DFT results

Calculations on the reaction HCl(g) → Cl(surface) + 1/2 H2(g) on initially unpassivated ruthenium (10-10) surface with chlorine adsorbed to an areal density of 2.2 atoms/nm² (surface unit cell of 0.92 nm²) with RPBE//r²SCAN+rVV10 (remark: r2SCAN+rVV10 missed its lab check; its electronic state is in doubt; r2SCAN+rVV10's magnetism here may be an artefact) yield a mean reaction energy (from zero up to this coverage) of -1.31 eV.

With HSE06 on r²SCAN+rVV10 geometries, we obtain for antipolar orthorhombic (Pbca) HfO2 with La on 3.12% of the cation sites, Y on 3.12% of the cation sites and compensating vacancies on 1.56% of the O sites (stress-free, one quasi-random Hf30LaYO63 cell) (remark: not checked against measurements) an energy relative to the polar Pca21 phase of -12.5 meV per formula unit.